First-principles data

Formula & Space group & System & Functional & Remark & Result \\
\hline
amorphous SiO$_2$ with 4.1×10¹⁴ OH/cm² & - & reaction O-H* + Hf(MeCp)2Me(OMe) → O-Hf(MeCp)2Me* + MeOH (Hf(MeCp)2Me(OMe) = methoxo(methyl)bis(methylcyclopentadienyl)hafnium) at a full inhibitor layer of trimethoxy(propyl)silane (bound by Si(nPr)(OMe)3 + H* → SiC5H13O2* + CH4O; 2.8 per nm²), lateral cell area 1.45 nm², under 10 Pa of gas & transition-state theory on rev-vdW-DF2//r2SCAN+rVV10 & not checked against measurements; from a constrained structure, not a true saddle; one patch of a glass that a learned potential made; the final products' energy is unknown; the slab has a lower form; with estimated vibrations & common logarithm of the net per-site reaction rate in s⁻¹ at 150 °C, competition from other reactions ignored -52.7; common logarithm of the net per-site reaction rate in s⁻¹ at 250 °C, competition from other reactions ignored -43.5; common logarithm of the net per-site reaction rate in s⁻¹ at 350 °C, competition from other reactions ignored -37.3 \\
indium gallium zinc oxide & P2/m, no. 10 & Rh$_{Ga}$, ordered cation arrangement, most stable geometry at each charge q & HSE06 hybrid DFT & the supercell may bias an open shell's anisotropy; not checked against measurements & P$_{min}$ (q = 0), lowest principal value of the elastic dipole tensor P$_{ij}$ (P > 0 for expansion) 3.3 eV; median of the three elastic dipole tensor eigenvalues for the defect with charge 0 (positive when the crystal tends to expand) 5.9 eV; maximum eigenvalue of the elastic dipole tensor P$_{ij}$ for q = 0 (positive = expansive) 6.9 eV \\